Simulation summary

A S-on-Se substitution (SSe) in a sheet of TiSe₂ (substituted fraction x = 1/24) was studied in HSEsol, where its calculated ε(lowest unoccupied) − ε(highest occupied) equals 0.119 eV.
Within hybrid DFT (HSE06), stannite Cu₂CdSnS₄ is found to have a calculated ε(lowest unoccupied) − ε(highest occupied) of 1.112 eV.
YScCSe [R3m] was studied in SOGGA, where its calculated ε(lowest unoccupied) − ε(highest occupied) equals 0.000 eV.
A Li-on-Ge substitution (LiGe) in thortveitite-type Sc₂Ge₂O₇ [C2/m] (substituted fraction x = 1/6) was studied in HISS, where its calculated ε(lowest unoccupied) − ε(highest occupied) equals 3.790 eV, its total spin magnetic moment of the cell equals 3 Bohr magnetons and its highest spin moment of any atom equals 0.835 Bohr magnetons.
The neutral Ge vacancy (VGe) (next to 4 Si) in ordered Si₀.₅Ge₀.₅ [R3] (32-atom supercell) was studied in hybrid DFT (HSE06), where its calculated ε(lowest unoccupied) − ε(highest occupied) equals 0.000 eV.
A Pt-on-Cu substitution (PtCu) (site 1 of 2) in kesterite-type Cu₂ZnSnSe₄ (substituted fraction x = 1/10) was studied in DFT-PBEsol, where its calculated ε(lowest unoccupied) − ε(highest occupied) equals 0.000 eV.
Within hybrid DFT (HSE06), a Se-on-Cl substitution (SeCl) in KAgRuCl₆ [P312] (16.7% Se doping) is found to have a calculated ε(lowest unoccupied) − ε(highest occupied) of 1.206 eV, a total spin magnetic moment of the cell of 1 Bohr magnetons and a highest spin moment of any atom of 1.002 Bohr magnetons.
Within GAM, an In-on-Hg substitution (InHg) (site 2 of 2) in ordered Cd₀.₂Hg₀.₈Te [Cm] (substituted fraction x = 1/12) is found to have a calculated ε(lowest unoccupied) − ε(highest occupied) of 0.000 eV.
A Ni-on-Rh substitution (NiRh) in a sheet of RhSbS₃ (substituted fraction x = 1/8) was studied in optB86b-vdW (remark: doubtful: the moment doesn't fit the electron count, so bands are partly filled on this k-mesh), where its calculated ε(lowest unoccupied) − ε(highest occupied) equals 0.000 eV.
Within hybrid DFT (HSE06), a Sb-on-Se substitution (SbSe) (site 4 of 8) in ordered Cd₀.₅Hg₀.₁₂₅Zn₀.₃₇₅Se [P3m1] (substituted fraction x = 1/24) is found to have a calculated ε(lowest unoccupied) − ε(highest occupied) of 0.000 eV.
Within DFT-PBEsol, Ge₃STe₂ [P1] is found to have a calculated ε(lowest unoccupied) − ε(highest occupied) of 0.031 eV.
A Sb-on-S substitution (SbS) (site 1 of 2) in GaAlS₃ [R32] (substituted fraction x = 1/24) was studied in revTPSS, where its calculated ε(lowest unoccupied) − ε(highest occupied) equals 0.174 eV.
Within DFT (LDA), a neutral Sn-on-Se antisite defect (SnSe) (next to 1 Ca and 5 Sn) in CaSn₃Se₄ [Cmmm] (32-atom supercell) is found to have a calculated ε(lowest unoccupied) − ε(highest occupied) of 0.000 eV.
Fe substituting for Mn in Li2MnSiO4 [Pmn21] (1 in 4) was studied in hybrid DFT (HSE06), where its calculated ε(lowest unoccupied) − ε(highest occupied) equals 3.555 eV, its total spin magnetic moment of the cell equals 19 Bohr magnetons and its highest spin moment of any atom equals 4.538 Bohr magnetons.
Within hybrid DFT (HSE06), In2Ga6N7As [P3m1] is found to have a calculated ε(lowest unoccupied) − ε(highest occupied) of 0.000 eV.
Within hybrid DFT (HSE06), CdHg₅Se₂Te₄ [Cm] is found to have a calculated ε(lowest unoccupied) − ε(highest occupied) of 0.000 eV.
Within DFT-PBEsol, a neutral Sr-on-Ba antisite defect (SrBa) in BaSrSi [Pnma] (24-atom supercell) is found to have a calculated ε(lowest unoccupied) − ε(highest occupied) of 0.000 eV.
The neutral As vacancy (VAs) in CaAsN [P2₁/m] (48-atom supercell) was studied in PBEsol+D3(BJ) (remark: doubtful: the moment doesn't fit the electron count, so bands are partly filled on this k-mesh), where its calculated ε(lowest unoccupied) − ε(highest occupied) equals 0.000 eV.
Within hybrid DFT (HSE06), Ba₂CuF₆ [Cmce] is found to have a calculated ε(lowest unoccupied) − ε(highest occupied) of 4.753 eV and a highest spin moment of any atom of 0.807 Bohr magnetons.
Within r²SCAN0, a neutral As self-interstitial (Asᵢ) in ordered In₀.₇₅Ga₀.₂₅As [P-4m2] (32-atom supercell) is found to have a calculated ε(lowest unoccupied) − ε(highest occupied) of 0.000 eV and a highest spin moment of any atom of 0.212 Bohr magnetons.
Within DD-r²SCANH, a Se-on-Br substitution (SeBr) in zinc-blende LiBr (substituted fraction x = 1/27) is found to have a calculated ε(lowest unoccupied) − ε(highest occupied) of 3.629 eV, a total spin magnetic moment of the cell of 1 Bohr magnetons and a highest spin moment of any atom of 0.516 Bohr magnetons.
Within hybrid DFT (HSE06), a Pt-on-Li substitution (PtLi) in ferroelectric LiNbO₃ [R3c] (substituted fraction x = 1/14) is found to have a calculated ε(lowest unoccupied) − ε(highest occupied) of 1.492 eV, a total spin magnetic moment of the cell of 1 Bohr magnetons and a highest spin moment of any atom of 0.692 Bohr magnetons.
Si substituting for P (site 2 of 3) in AlB6N4P3 [R3m] (16.7% Si) was studied in v2-sregTM, where its calculated ε(lowest unoccupied) − ε(highest occupied) equals 0.000 eV.
A Cu-on-Ca substitution (CuCa) in Ca₃PBr₃ [Pm-3m] (8.33% Cu doping) was studied in DSH, where its calculated ε(lowest unoccupied) − ε(highest occupied) equals 3.106 eV, its total spin magnetic moment of the cell equals 1 Bohr magnetons and its highest spin moment of any atom equals 0.903 Bohr magnetons.